Y2CoRuGa [Imm2, no. 44] by DFT (r2SCAN) => magnitude of the Ga quadrupole coupling constant 38.0 MHz, frequency of the uppermost Ga NQR line 20.1 MHz
Nb4Ni2N [Fd-3m, no. 227] by DFT (r2SCAN) => magnitude of the N quadrupole coupling constant 0.138 MHz, frequency of the uppermost N NQR line 0.104 MHz